First-principles data

Compound & Functional & log10 of the forward rate constant in s⁻¹ at 200 °C & log10 of the forward rate constant in s⁻¹ at 300 °C & log10 of the forward rate constant in s⁻¹ at 400 °C & 300 °C reverse rate constant per site at unit coverages, log10(k/s⁻¹) \\
\hline
the reaction CH3C(CH3)OH* → CH3C(CH2)OH* + H* on Ru(0001) & harmonic transition-state theory on RPBE//rev-vdW-DF2 & 8.4 & 9.2 & 9.8 & 4.8 \\
elementary step CH2C(C)O* + * → CHC(C)O* + H* on Mo(321) & harmonic transition-state theory on RPBE//rev-vdW-DF2 & 6.8 & 7.9 & 8.7 & 4.1 \\